## •Ge≡Si3 dangling-bond center close to the SiO₂/relaxed Si₀.₇₅Ge₀.₂₅(001) interface, 0.5 Å into the Si0.75Ge0.25 from interface 2, total charge +1, reaction: Ge-H → bare Ge + H in a nearby bond
HISS + transition-state theory with a kT/h prefactor results
remark: one path at one site in one model; the products have a lower arrangement; the same calculation in HSE06 missed its lab check
log10 of the zero-point-corrected reverse rate per second (at 125 °C): 5.7
log10 of the zero-point-corrected reverse rate per second (at 400 °C): 8.9

## an As dangling bond (backed by one As, one Ga and one In) near the interface of Al2O3 on As-terminated In0.5Ga0.5As(001), 1.3 Å into the In0.5Ga0.5As from interface 1, the upper As-terminated (001) face of In0.5Ga0.5As against Al2O3, total charge 0, reaction: As-H → bare As + H on a nearby anion
HSE06 + transition-state theory with a kT/h prefactor results
remark: one path at one site in one model; the products have a lower arrangement; not checked against measurements
log10 of the zero-point-corrected reverse rate per second (at 125 °C): 10.9
log10 of the zero-point-corrected reverse rate per second (at 400 °C): 12.0

## an O dangling bond (backed by one Si) near the interface of SiO2 on Si(001) (model 3), 5.3 Å into the amorphous SiO2 from interface 1, total charge 0, reaction: O-H + H′2 → O-H′ + HH′
r2SCAN+rVV10 + transition-state theory with a kT/h prefactor results
remark: one path at one site in one model; the products have a lower arrangement; the same calculation in HSE06 missed its lab check
log10 of the zero-point-corrected reverse rate per second (at 125 °C): -22.1
log10 of the zero-point-corrected reverse rate per second (at 400 °C): -7.6

## •C≡Si3 defect near the interface of SiO₂ on polar-face 4H-SiC in model 2, 0.8 Å into the 4H-SiC from interface 2, the C face, (000-1), of 4H-SiC against SiO2, total charge 0, reaction: C• + H2 → C-H + H
LC-ωPBE + transition-state theory with a kT/h prefactor results
remark: one path at one site in one model; the same calculation in HSE06 missed its lab check
log10 of the zero-point-corrected reverse rate per second (at 125 °C): 8.8
log10 of the zero-point-corrected reverse rate per second (at 400 °C): 10.7